DFT results

When the gas-phase dissociation As(vinyl)⁺ → As⁺ + C2H3 is calculated with ωB97M-V//ωB97X-D3(BJ) (remark: not checked against measurements; an atom's spin-orbit lowering may be too small), the dissociation energy at 0 K is 4.30 eV. We ran ωB97M-V//ωB97X-D3(BJ) on the gas-phase reaction TiF2(NH3)⁻ → TiF2⁻ + NH3 (remark: not checked against measurements; spin-contaminated) and found that its dissociation energy at 0 K is 0.39 eV. We ran ωB97M-V//ωB97X-D3(BJ) on the gas-phase dissociation GeCl2(thf)⁺ → GeCl2 + THF⁺ (thf: tetrahydrofuran) (remark: not checked against measurements) and found that its dissociation energy at 0 K is 1.59 eV. We ran ωB97M-V//ωB97X-D3(BJ) on the gas-phase dissociation BCl3(OMe2)⁻ (in loosely held pieces) → BCl3⁻ + Me2O (remark: not checked against measurements) and found that its dissociation energy at 0 K is 1.85 eV. When the gas-phase dissociation Zr(NMe2)(OH)2⁻ → Zr(NMe2)(OH) + OH⁻ is calculated with ωB97M-V//ωB97X-D3(BJ) (remark: not checked against measurements; a ground state's spin is unsure; spin-contaminated; more diffuse functions might bind the anion more), the dissociation energy at 0 K is 4.16 eV. When the gas-phase dissociation Ru(C4H6)(CO)3⁺ → Ru(CO)3⁺ + 1,3-C4H6 (ligand: butadiene) is calculated with ωB97M-V//ωB97X-D3(BJ) (remark: not checked against measurements), the dissociation energy at 0 K is 2.39 eV. When the GeCl⁻ + H dissociation channel of isolated GeHCl⁻ is calculated with ωB97M-V//ωB97X-D3(BJ) (remark: not checked against measurements), the dissociation energy at 0 K is 2.79 eV. We ran ωB97M-V//ωB97X-D3(BJ) on the gas-phase dissociation TeH(tBu)⁻ (in loosely held pieces) → TeH⁻ + tBu (remark: not checked against measurements) and found that its dissociation energy at 0 K is 0.22 eV. When the gas-phase dissociation AlH(OtBu)⁺ (rearranged) → Al(OtBu)⁺ + H is calculated with ωB97M-V//ωB97X-D3(BJ) (remark: not checked against measurements), the dissociation energy at 0 K is 3.43 eV. We ran ωB97M-V//ωB97X-D3(BJ) on the gas-phase dissociation SnCl2(NH3)⁺ → SnCl2 + NH3⁺ (remark: not checked against measurements) and found that its dissociation energy at 0 K is 2.28 eV. We ran ωB97M-V//ωB97X-D3(BJ) on the gas-phase dissociation GeCl2(NMe3)⁻ (in loosely held pieces) → GeCl2⁻ + NMe3 (remark: not checked against measurements) and found that its dissociation energy at 0 K is 0.22 eV. When the breakup of the free negative ion Bi(OH)⁻ into separated Bi and OH⁻ fragments is calculated with ωB97M-V//ωB97X-D3(BJ) (remark: not checked against measurements), the dissociation energy at 0 K is 2.25 eV. We ran ωB97M-V//ωB97X-D3(BJ) on the gas-phase dissociation MoCl4(OEt)⁺ → MoCl4 + OEt⁺ (rearranged) (remark: not checked against measurements; far from the other functionals; the ion is at best metastable) and found that its dissociation energy at 0 K is -0.35 eV. We ran ωB97M-V//ωB97X-D3(BJ) on the gas-phase reaction PtBr(CO)⁻ → PtBr⁻ + CO (remark: not checked against measurements; includes a large, rough spin-orbit shift; unsure, as CCSD(T) disagrees) and found that its dissociation energy at 0 K is 3.68 eV. When the gas-phase dissociation BMe2(NH2)⁺ → BMe(NH2)⁺ + CH3 is calculated with ωB97M-V//ωB97X-D3(BJ) (remark: not checked against measurements), the dissociation energy at 0 K is 0.78 eV. When the gas-phase dissociation Y(EtCp)3⁻ → Y(EtCp)2⁻ + EtCp is calculated with ωB97M-V//ωB97X-D3(BJ) (remark: not checked against measurements; spin-contaminated; more diffuse functions might bind the anion more), the dissociation energy at 0 K is 4.08 eV.